Task: estimate the LDA result for a bilayer of α-In2Se3-type In2S3 (fourfold side down) on α-In2Se3-type In2S3 (fourfold side up) in AcBbA AbBcA stacking (at 2 GPa vertical pressure, sites listed from the bottom up, capitals for anions) (remark: not checked against measurements; a layer's own planes slip at some shifts, so it may keep its form only by symmetry).
Answer: energy (enthalpy) relative to AcBbA BcCaB stacking 202.01 meV per unit cell and interlayer spacing between the facing atomic planes 3.339 Å